monoclinic Mg3Te2S [Cc] (under an applied pressure of 1.5 GPa) was studied in PBEsol, where its static dielectric constant equals 8.
Within r²SCAN, rhombohedral AlAcF6 [R-3m] (under an applied pressure of 8 GPa) is found to have a static dielectric constant of 9.
monoclinic InGaP2 [C2/m] was studied in PBEsol (remark: doubtful), where its static dielectric constant equals 15.
Within r²SCAN, triclinic YLaO4 [P1] ((010) in-plane biaxial strain of +3%) is found to have a static dielectric constant of 17.
tetragonal SnZn2GeP4 [I-4] was studied in r²SCAN, where its static dielectric constant equals 13.
trigonal barium zincate (BaZnO2) [P3121] (-1.2% [0001] uniaxial strain) was studied in r²SCAN, where its static dielectric constant equals 13.
tetragonal ZnKRbO2 [I4mm] was studied in r²SCAN, where its static dielectric constant equals 7.
Within PBEsol, Be2ZnSSe2 [Cmc21] is found to have a static dielectric constant of 8.